Task: estimate the HSE06+BSE result for krypton in #225 (at 4 GPa).
Answer: binding energy of the lowest direct exciton 0.970 eV, energy of the lowest bright exciton 8.052 eV, onset of strong absorption (10 per μm) 7.808 eV, reflectance at 589 nm 6.541 %, refractive index at 589 nm 1.687 and refractive index at 193 nm 2.008
In the lab, Kr (solid, Fm-3m) at ambient pressure shows an exciton binding energy of 1.5 eV (Frenkel exciton, gap minus lowest exciton energy) and a refractive index of 1.346 (at 546.1 nm, solid at the triple point).